{"compound": "orthorhombic NaHgAs", "space_group": "Fddd, no. 70", "method": "r²SCAN+rVV10", "net magnetization [Bohr magnetons per atom]": 0.00}
{"compound": "orthorhombic Re₃OsN", "space_group": "Pmm2, no. 25", "method": "DFT (r2SCAN)", "mass per unit volume [g/cm³]": 20.14, "energy relative to competing phases [meV per atom]": 17, "cohesive energy Ec [eV/atom]": 7.19, "density of states at the Fermi energy [per eV per atom]": 0.41}
{"compound": "tetragonal K₂Pt₄GaAl", "space_group": "I4̄, no. 82", "method": "a learned potential, on a structure that the potential relaxed and DFT didn't", "volume of the MLFF-optimized structure without DFT optimization [Å³/atom]": 20.49, "formation energy from a machine-learning potential on its own relaxed structure without DFT relaxation [eV/atom]": 0.109, "MLIP energy above competing phases (MLIP-relaxed structure, no DFT relaxation) [meV per atom]": 646}
{"compound": "Ni2TeS2", "space_group": "P-6m2", "method": "r²SCAN+rVV10", "mass per unit volume [g/cm³]": 6.03, "energy relative to competing phases [meV per atom]": 129, "cohesive energy Ec [eV/atom]": 3.99, "density of states at the Fermi energy [per eV per atom]": 0.49}
{"compound": "orthorhombic Bi₂O₃", "space_group": "Fdd2, no. 43", "method": "DD-RSH-CAM with spin-orbit coupling", "calculated band gap Eg [eV]": 3.64, "expt.": "Bi2O3 (P21/c): band gap = 2.8 eV (approximate)"}
{"compound": "orthorhombic K₃NaGe₂Si₂", "space_group": "Pnma, no. 62", "method": "DFT (r2SCAN)", "net magnetization [Bohr magnetons per atom]": 0.00}
{"compound": "orthorhombic V₂Pd₃", "space_group": "Immm, no. 71", "method": "PBEsol+DMFT at 600 K with a fixed double counting, paramagnetic", "energy gap from paramagnetic DMFT [eV]": 0.0, "DMFT mass renormalization": 1.82, "DMFT Sommerfeld coefficient Cel/T per formula unit [mJ/(mol K²)]": 25.5, "largest equal-time local moment ⟨m_z²⟩^(1/2) from dynamical mean-field theory (DMFT) [Bohr magnetons]": 2.21, "largest long-time local moment (z component, paramagnetic DMFT) [Bohr magnetons]": 1.01}
{"compound": "orthorhombic SrMnSiO₅", "space_group": "Pnma, no. 62", "method": "r²SCAN+U", "average volume per atom [Å³/atom]": 10.8}